DFT results

PET-OMat-S (machine-learned potential) gives OsIn3 in P42/mnm a C44 of 65.83 GPa, an isotropic Poisson ratio (VRH) of 0.260, a speed of sound (longitudinal, polycrystalline) of 4.140 km s⁻¹, a polycrystalline transverse sound velocity of 2.357 km s⁻¹ and a θ_D^el of 273.2 K.

r2SCAN gives TaSnSe2 in P-6m2 a product of resistivity and electron mean free path in the ab plane of 16.71 10⁻¹⁶ Ω m² and a product of resistivity and electron mean free path along the c direction of 61.06 10⁻¹⁶ Ω m².

vdW-DF2 gives MnCoZn4 in P4/mmm, #123 (-3% [100] uniaxial strain, lateral dimensions fixed) a DOS within ~0.2 eV of E_F of 0.547 states/eV per atom and a maximum spin magnetic moment on a single atom of 2.395 Bohr magnetons.

HSE12s predicts that Pb2SnSe2Te in Immm, #71 has a mean atomic volume of 30.2 Å3/atom.